At the r2SCAN meta-GGA level, an In atom (bonded to 5 O; to 6 O without the defect; 2.47 Å from the defect) at an O vacancy (charge +2; the missing O was bonded to 2 In and 1 Zn; nearest metals Zn at 2.0 Å, In at 2.4 Å, In at 2.5 Å, In at 3.4 Å and In at 3.5 Å) in a-InGaZnO (In:Ga:Zn = 5:1:3) (remark: such values missed their lab check, which had only other elements; a learned potential made the glass) shows a C_Q(¹¹⁵In) of 302 MHz and an EFG asymmetry parameter η of 0.28.
At the harmonic transition-state theory on optB88-vdW//rev-vdW-DF2 level, the reaction SiH3SiHSiH3* → SiH3SiH* + SiH3* on Mo/Si-terminated tetragonal MoSi2(110) (remark: the same calculation in rev-vdW-DF2 missed its lab check on barriers) shows a log10 of the reverse rate constant in s⁻¹ at 300 °C, per site at unit coverages of 8.9.
At the ωB97M-V/SMD//B3LYP-D4 level, the aqueous cleavage of the Si-O bond of SiF3-OSO2OH (a cluster model of SiO2 in sulfuric acid) by OH⁻ (3 further explicit waters, etchant at 1 mol/L, associative path) (remark: this method missed its lab check; no saddle was found, so a constrained structure stands in for it; in ωB97M-V/SMD it lies below a neighboring minimum, so is no barrier from that side) shows a relative Gibbs energy of TS1 (Si-O formation, 25 °C, separated reactants taken as zero) of -138.4 kJ/mol.
According to DFT (PBEsol), the band of the O-H stretch of hydrogen-bonded OH bonded to Si (one mode per cell) at the reacting site after the step O-HfCl3* + NH3 → O-HfCl2(NH2)* + HCl (earlier: HfCl4 binds at O-H and loses Cl as HCl) on α-cristobalite SiO2(101) with 4.9 single silanols per nm² (1.6 nm² cell) (remark: such values missed their lab check in r2SCAN+rVV10; the product may have lower forms) has a harmonic frequency of 2720 cm-1.
According to LAK on r2SCAN geometries, a Ga atom (bonded to 5 O; 3.94 Å from the defect) at an O vacancy holding one H (charge +1; as H on metal; the missing O was bonded to 2 In and 1 Ga; nearest metals Ga at 1.9 Å, In at 2.2 Å, In at 2.4 Å, Ga at 3.0 Å and Ga at 3.4 Å) in amorphous In-Ga-O with In:Ga = 1:2 (remark: such values missed their lab check; a learned potential made the glass; the sign means little, as η is near 1) has a ⁷¹Ga quadrupole coupling C_Q (eQV_zz/h) of -17.9 MHz.
According to HSE06+rVV10 on r2SCAN+rVV10 geometries, Nb adatom on free-standing 1L 1H-MoS2 with a V_Mo + 3V_S defect complex of adjacent sites, cut from the upper face (at its adsorption site for approach from above, sheet supercell of 77 atoms) has an energy of the highest occupied state referenced to the atom-side vacuum level of -6.07 eV and an absolute LUMO level on the vacuum scale, atom side of -5.17 eV.
According to optB88-vdW//r2SCAN+rVV10, the reaction [C4H12NSi]* + Ta(NMe2)5 → NMe2* + [C4H12NSi]Ta(NMe2)4* (Ta(NMe2)5 = pentakis(dimethylamido)tantalum) at a full inhibitor layer of bis(dimethylamino)dimethylsilane (bound by SiMe2(NMe2)2 → SiC4H12N* + C2H6N*; 1.3 per nm²) on bare tungsten(110) (lateral cell area: 1.48 nm²) (remark: not checked against measurements; from a constrained structure, not a true saddle) has an energy of the transition state with respect to the separated reactants of 3.64 eV and a reaction barrier from the adsorbed state of 4.55 eV.
According to r2SCAN ΔSCF on r2SCAN+rVV10 geometries, a C atom (bonded to 3 H and Ga, and to Ru of the surface; one of 3 alike) of intact adsorbed GaMe3 on clean (0001) surface of ruthenium (adsorbed at a surface density of 0.99 × 10¹⁴ per cm²) (remark: not checked against measurements; at best metastable, as a reacted form is lower) has a ΔBE(C 1s) vs. C bonded to 3 H and Ga in GaMe3(g) (adsorbate-free surface work function added) of -1.12 eV, an initial-state part of the C 1s shift (relative to C bonded to 3 H and Ga in gaseous GaMe3, after adding the adsorbate-free surface's work function) of 1.75 eV and a final-state (screening) part of the C 1s shift (relative to C bonded to 3 H and Ga in gaseous GaMe3, after adding the adsorbate-free surface's work function) of -2.87 eV.